First-principles data

| Crystal | Method | Valence offset (film less substrate) [eV] | Conduction offset (film less substrate) [eV] |
|---|---|---|---|
| Fddd Sc2S3(001) on Fd-3m Si(100), fit 3 | r2SCAN+rVV10 with HSE06 band edges | -1.63 | -0.809 |